Crystal & Symmetry & System & Method & Remark & Result \\
\hline
N4NbTi3 & Cmmm & cell parameters taken from Zr3NbN4 & revPBE & - & density of electronic states g(E) within roughly 0.2 eV on either side of the Fermi level 0.549 states/eV per atom \\
C2SiTa & R3m & cell parameters taken from TiSiC2 & DFT-PBEsol & - & density of electronic states g(E) within roughly 0.2 eV on either side of the Fermi level 0.358 states/eV per atom; mean carrier speed at the Fermi energy 3.994 10⁵ m/s; arithmetic mean of the Voigt and Reuss shear moduli 92.03 GPa; Hill-averaged Young's modulus 246.2 GPa; c11 435.7 GPa; c12 160.1 GPa \\
InAl6 & C2/m & - & DFT-PBEsol & doubtful: the k-mesh, or the interpolation on it, may be too coarse & density of electronic states g(E) within roughly 0.2 eV on either side of the Fermi level 0.397 states/eV per atom \\
NiAs-type FeSe & - & - & DFT-PBE & - & density of electronic states g(E) within roughly 0.2 eV on either side of the Fermi level 1.097 states/eV per atom; degree of spin polarisation around EF -42.35 %; maximum spin magnetic moment on a single atom 2.350 μB \\
Li3Ge2 & P4/mbm & - & MS2 & doubtful & density of electronic states g(E) within roughly 0.2 eV on either side of the Fermi level 0.281 states/eV per atom \\
Be3Mg & P-6m2 & - & DFT (r2SCAN) & - & density of electronic states g(E) within roughly 0.2 eV on either side of the Fermi level 0.130 states/eV per atom \\
HfO6RuSr2 & I4/m & - & RPBE & - & density of electronic states g(E) within roughly 0.2 eV on either side of the Fermi level 0.291 states/eV per atom; degree of spin polarisation around EF -99.44 %; maximum spin magnetic moment on a single atom 1.375 μB \\
SrTiB4C4 & P4/m & on the lattice of SrZrB4C4 & DFT-PBEsol & - & density of electronic states g(E) within roughly 0.2 eV on either side of the Fermi level 0.145 states/eV per atom \\